Calculated properties

[ωB97M-V//ωB97X-D3(BJ)] gaseous IrCp(vtms), name: (cyclopentadienyl)(vinyltrimethylsilane)iridium: C 2p character of the orbital vacated on vertical ionization = 53 %, Ir 5d character of the orbital vacated on vertical ionization = 39 %, root-mean-square radius of the orbital emptied on vertical ionisation = 2.1 Å